Task: estimate the GW (G0W0 from r²SCAN) result for Cu2MgIn2S5 in Cm.
Answer: QP weight at the VBM 0.68 and Z_CBM 0.78

Task: estimate the r²SCAN result for AgAu₄CaIn₂ in R3̄m.
Answer: bulk elastic modulus 59 GPa

Q: What does r²SCAN give for InO₆Rb₃Y₂ in C2/m?
A: The calculated smallest direct gap is 3.82 eV.

Q: What does r²SCAN give for Ba₂CaO₆W in C2/m?
A: The absolute value of the nuclear quadrupole coupling constant of calcium is 0.234 MHz, the highest ν_NQR(Ca) is 0.046 MHz, the main component Vzz of the EFG tensor at W is 0.68 ×10²¹ V/m² and the asymmetry parameter of the electric field gradient at W is 0.44.

Q: What does r²SCAN give for CuRhTi₂ in I4/mmm?
A: The wavelength of the dip in reflectivity is 460 nm and the dip reflectance is 41 %.

Task: estimate the r²SCAN shifted to the HSE06 gap result for BaF₁₂Hg₃Na₄ in Im3̄.
Answer: long-wavelength refractive index 1.58, optical permittivity ε_opt 2.49, n(589 nm) 1.60, Abbe value 44, lowest photon energy with direct absorption coefficient α_dir ≥ 1 μm⁻¹ 4.81 eV and calculated onset energy in excess of the band gap Eg 0.76 eV

Task: estimate the r²SCAN result for Cu₃Ni₂Y in P6/mmm.
Answer: bare conduction-electron plasma energy Ep 4.22 eV, smallest eigenvalue of the unscreened plasma frequency tensor 4.05 eV, lowest plasmon energy 6.97 eV, −ε1/ε2 at 633 nm 0.23, solar absorptivity of the opaque material 33 % and visible light transmittance of a 10 nm film 24 %

Q: What does r²SCAN give for the 155Gd Mössbauer parameters of GdRh₃Si₂ in P6/mmm?
A: The Gd Mössbauer isomer shift with respect to a source in SmPd₃ is 0.45 mm/s, the Gd quadrupole coupling constant is 3.51 mm/s, the main component Vzz of the EFG tensor at Gd is 7.98 ×10²¹ V/m² and the asymmetry parameter of the electric field gradient at Gd is 0.00.

Task: estimate the r²SCAN result for Cl₃InK₂ in Pmmn.
Answer: Eg (r2SCAN, no SOC) 3.36 eV

Task: estimate the r²SCAN+U result for LuCrO2 in P2/c.
Answer: electron effective mass mn* (density of states) 1.3 mₑ, effective DOS Nc (T = 300 K) 3.7e+19 cm⁻³, CB1–CB2 separation within the CBM spin channel 0.42 eV, mh 0.85 mₑ, hole DOS mass mdh 1.1 mₑ and 300 K effective density of valence-band states NV 2.8e+19 cm⁻³

Task: estimate the r²SCAN result for Co₃Hf₄Ir in R3̄m.
Answer: formation enthalpy -0.59 eV per atom

Q: What does r²SCAN+U give for Mn₄O₁₂Sr₃ in P3̄m1?
A: The calculated band gap is 0.00 eV.

Q: What does r²SCAN give for Al₂Ni₃Ti in P4/mmm?
A: The mean Bader basin volume V_Bader of Ti is 10.3 Å3, the mean Bader basin volume V_Bader of Ni is 17.3 Å3 and the mean Bader basin volume V_Bader of Al is 5.7 Å3.

Q: What does r²SCAN+rVV10 give for BaBiBr₆In in P3̄1c?
A: The mean atomic volume is 39.0 Å^3/atom.

Q: What does r²SCAN give for AuBa₂Zn₅ in Cmcm?
A: The smallest zinc–zinc separation d_min is 2.53 Å, the dNN(Au–Zn) is 2.69 Å, the dNN(Ba–Au) is 3.33 Å and the dNN(Ba–Zn) is 3.33 Å.

Q: What does r²SCAN give for Hf8Al in I4/mmm?
A: The N(EF) is 0.83 per eV per atom.

Task: estimate the r²SCAN result for BaO₆RhSb in P312.
Answer: absolute value of the nuclear quadrupole coupling constant of oxygen 4.79 MHz and highest ν_NQR(O) 1.30 MHz

Q: What does r²SCAN+U give for MgO₅SiV in P1?
A: The maximum local spin magnetic moment μ_spin within a sphere is 0.75 μ_B.

Task: estimate the r²SCAN result for La2Pd4Sn3Bi in P-4m2.
Answer: formation enthalpy -0.81 eV per atom

Q: What does r²SCAN give for K2SeS2O6 in P21/c?
A: The mh* (∥ b) is 4.2 mₑ and the hole eff. mass (8° from a) is 49 mₑ.

Q: What does r²SCAN+rVV10 give for Br₃PaS in C2/m?
A: The formation enthalpy is -1.58 eV per atom.

Task: estimate the r²SCAN+rVV10 result for Ba₂Ga in I4/mmm.
Answer: Ba 5d projected DOS at the Fermi level (states/eV per Ba atom) 0.52, Ga 4s projected DOS at the Fermi level (states/eV per Ga atom) 0.045 and Ga 4p projected DOS at the Fermi level (states/eV per Ga atom) 0.59

Q: What does r²SCAN give for Ca2RuPt3Ge4 in P-4m2?
A: The imaginary part of the dielectric constant due to interband transitions at 0.5 eV is 36, the imaginary part of the dielectric constant due to interband transitions at 0.75 eV is 48, the imaginary part of the dielectric constant due to interband transitions at 1 eV is 33, the imaginary part of the dielectric constant due to interband transitions at 1.25 eV is 29, the imaginary part of the dielectric constant due to interband transitions at 1.5 eV is 29 and the imaginary part of the dielectric constant due to interband transitions at 2 eV is 19.

Task: estimate the r²SCAN result for YCoRu in Imma.
Answer: bare conduction-electron plasma energy Ep 3.80 eV, smallest eigenvalue of the unscreened plasma frequency tensor 3.10 eV, lowest plasmon energy 9.42 eV, −ε1/ε2 at 633 nm 0.20, solar absorptivity of the opaque material 37 % and visible light transmittance of a 10 nm film 18 %